Calculated properties

When LuAlO3 (space group R-3) is calculated with HSE06 hybrid DFT, the calculated band-gap energy is 6.6 eV.
When Ga-doped Si (10^19.4 cm⁻³) grown at 1200 °C is calculated with VASP (PBEsol with hybrid band edges) (remark: in holes, at the solubility limit), the doping limit in cm⁻³ (log10) is 20.04.
We ran HSE06 hybrid DFT on GeS (space group P1) and found that its calculated band-gap energy is 1.5 eV. Experiment gives GeS (Pnma) a band gap of 1.8 eV (300 K).
We ran r2SCAN meta-GGA on Ni5 Sb2 (space group C2/m) and found that its total magnetic moment per atom is 0.0 μB per atom.
When Be2SiO4 (space group I-42d) is calculated with DFT (PBEsol), the ΔEf is -2.8 eV/atom. In experiments on Be2SiO4 (phenacite, R-3), the formation enthalpy is -512.5 kcal/mol (298 K).
When PbF2 (plumbous fluoride) (space group Fm-3m) is calculated with r2SCAN meta-GGA, the ΔEf is -2.6 eV/atom. In the lab, PbF2 (Fm-3m) shows a formation enthalpy of -675.99 kJ/mol (beta, 298.15 K).
When the (01-18) facet of Te2 Tl1 Zr1 (space group R3m) is calculated with r2SCAN+rVV10, the E_surf is 0.5 J m-2.
When the (010) surface of V2MoO8 (space group Pmn21) is calculated with r2SCAN+rVV10, the semilocal ionization energy is 8.44 eV and the electron affinity (semilocal DFT) is 6.85 eV.